Computed values

## monoclinic hafnium oxide, Ti interstitial (Ti_{i}), net spin 0 μB at charge 0 and 1 μB at charge -1
r²SCAN results
remark: the spin is unsure; a lower electronic state was found; the host also self-traps holes; such energies were too low in their lab check
Eem^vert (h⁺ capture, initial q = -1): 3.50 eV